First-principles data

AlSn5Co6 (Cmmm) by HSE06 => magnetization M 0.48 Bohr magnetons per atom
L12 Ir3Ti (Pm-3m), at 6 GPa by r²SCAN => average DOS within approximately ±0.2 eV of the Fermi level 0.637 states/eV per atom, ⟨vF⟩ 5.009 10⁵ m/s
RuNiCu (Imm2), at 2.5 GPa by PBEsol => volume 11.7 Å3/atom
kotulskite (PdTe) (P63/mmc), +1.12% shear strain between [1-100] and [0001] by vdW-DF2 => average DOS within approximately ±0.2 eV of the Fermi level 0.518 states/eV per atom, ⟨vF⟩ 5.676 10⁵ m/s
MoLuN3 (Ama2) by WC => ΔEf -1.21 eV atom⁻¹
RhKCs2Cl6 (Fm-3m) by r²SCAN => strong-absorption onset (α = 10 μm⁻¹) 3.633 eV, optical reflectance for 589 nm light 10.17 %, 589 nm refractive index 1.936, imaginary refractive index (589 nm) 0.001, 193 nm refractive index 1.627, imaginary refractive index (193 nm) 0.045
GaAgPd4 (Cmmm) by HSE06 => ΔEf -0.42 eV atom⁻¹
ilmenite-type SnCdO3, at 6 GPa by PET-OMat-S (machine-learned potential) => volume 13.0 Å3/atom
Lu (P63/mmc), +1.5% uniaxial strain along [11-20] by HSE06 (remark: without LO-TO splitting) => top zone-centre optical mode 124 cm^-1
CrNi5Cu2 (I4/mmm) by AM05 => average DOS within approximately ±0.2 eV of the Fermi level 1.181 states/eV per atom, spin polarization P close to the Fermi level 31.17 %, largest atomic spin magnetic moment 1.376 μ_B
Ag8Al2P (C2/m) by PET-OMat-S (machine-learned potential) => lowest zone-centre optic mode frequency (negative when imaginary) 34.60 cm^-1
Mg6Mo (Fm-3m) by revTPSS => calculated bandgap 0.00 eV
Mn4Pt7 (P-1) by PET-OMat-S (machine-learned potential) (remark: not the ground state; without LO-TO splitting) => top zone-centre optical mode 235 cm^-1
AlIr4Ta3 (P4/mmm) by LDA => average DOS within approximately ±0.2 eV of the Fermi level 0.589 states/eV per atom
InSb2Se4 (C2/m), C2/m order with 40% unlike pairs by rev-vdW-DF2 => volume 26.4 Å3/atom
Mo3S2Se4 (P3m1) by r²SCAN+D3(BJ) => cell length a 3.256 Å, c-axis length 19.78 Å, calculated density 6.108 g/cm^3, ⟨dNN⟩ 2.485 Å
Lu4FeZn3 (P4/mmm), on the lattice of Sc4FeZn3 by r²SCAN => compression modulus 126 GPa
Co4KRbTe4 (C2/m), spins alternating (110) planes by LDA => magnetization M 0.00 Bohr magnetons per atom
Ga5H9 (I4mm), at 1 GPa by G0W0+BSE => median optical excitation energy 5.784 eV
CdSn3S4 (Pm-3m), on the lattice of Sn3ZnS4 by r²SCAN => average DOS within approximately ±0.2 eV of the Fermi level 0.134 states/eV per atom, VRH shear modulus G 32.59 GPa, isotropic Young's modulus in the Voigt–Reuss–Hill (VRH) scheme 85.35 GPa, elastic constant C11 169.5 GPa, elastic constant C12 27.17 GPa, elastic constant C44 18.13 GPa
β-SnS, +2% biaxial strain in the (010) plane, other dimensions held by LMBJ => reciprocal of the direction-averaged inverse hole effective mass 0.192 mₑ [expt.: unstrained SnS (orthorhombic, Pnma): hole mass 0.95 m_e (density-of-states)]
AlSc4Mg3 (P4/mmm) by PBEsol => calculated bandgap 0.00 eV
Ir2MgS6 (Cmmm) by PBEsol => volume 18.3 Å3/atom
VNa2S2F (C2/m) by MACE-MPA-0 (machine-learned potential) => compression modulus 46 GPa
SnFeNa2Se4 (I-4) by HSE06 (remark: not the ground state) => magnetization M 0.00 Bohr magnetons per atom
K2MgSiTeSe3 (Cm), on the lattice of MgTl2SiTeSe3 by PBEsol => strong-absorption onset (α = 10 μm⁻¹) 3.074 eV, optical reflectance for 589 nm light 21.64 %, 589 nm refractive index 2.739, imaginary refractive index (589 nm) 0.000, 193 nm refractive index 2.036, imaginary refractive index (193 nm) 2.121
La2MgO4 (Cmce), on the lattice of MgIn2O4 by HSE06 => electron band mass 0.65 mₑ
CuScS2 (R-3m) by mBEEF => reciprocal of the direction-averaged inverse hole effective mass 0.562 mₑ
CdNb2Ti (P42/mmc) by r²SCAN => ΔEf 0.10 eV atom⁻¹
AuNaCaGeS4 (C2), -3% biaxial strain in the (010) plane by r²SCAN => calculated Eg^dir 1.892 eV
RhCr (Pm-3m) by MACE-MPA-0 (machine-learned potential) => relative energy vs. the Pmma polymorph 172.7 meV per atom
NbInO4 (P2/c), -0.8% uniaxial strain along [100] by r²SCAN (remark: doubtful) => reciprocal of the direction-averaged inverse hole effective mass 1.998 mₑ